1. CdSiP2, thin film exposing the (11-20) face, about 8 Å thick (on the ordered crystal's own axes), with As for the outermost P: GGA-PBE electron affinity 4.5 eV